clean NiAl(110) surface, reaction Ru(EtCp)2 → C14H17Ru* + H* (by C-H scission; Ru(EtCp)2 = bis(ethylcyclopentadienyl)ruthenium), lateral cell area: 0.92 nm²
functional: r2SCAN+rVV10
remark: crowded by its periodic images
Bader charge of the reacting Ni atom at the transition state: -1.17 e
Bader charge of the reacting C atom at the transition state: -0.41 e
Bader charge of the reacting H atom at the transition state: -0.12 e